First-principles data

We ran rev-vdW-DF2 on SSe5 (space group P2/c) and found that its crystal density is 4.78 g/cc and its ΔE vs. competing phases is 70 meV/atom. When Ho2InLi (space group Fm-3m) is calculated with PET-OMat, Reuss's bound at 300 K (on a structure that the potential relaxed and DFT didn't), the MLIP-predicted bulk modulus (Reuss average) at 300 K is 46 GPa. When Br10CdF40Rb8 (space group I422) is calculated with hybrid DFT (HSE06), the calculated bandgap energy is 4.62 eV. We ran r2SCAN+rVV10 on NaO8Pa3 (space group Pm-3m) (remark: without LO-TO splitting) and found that its highest optical phonon frequency at Γ is 674 1/cm.